DFT results

[r2SCAN] iron monoaluminide (space group #123): plasma frequency = 4.71 eV, RMS Fermi velocity = 4.66 ×10⁵ m/s, bulk resistivity × electron mean free path = 10.6 ×10⁻¹⁶ Ω m², lowest plasma frequency ωp = 4.58 eV, ωp,max = 4.97 eV, electrical resistivity times electron mean free path (ρ·λ) for transport along the best axis = 9.54 ×10⁻¹⁶ Ω m²
[r2SCAN+rVV10] S4SbU (space group #12): calculated lowest direct bandgap = 0.92 eV, calculated band gap including spin-orbit coupling = 0.66 eV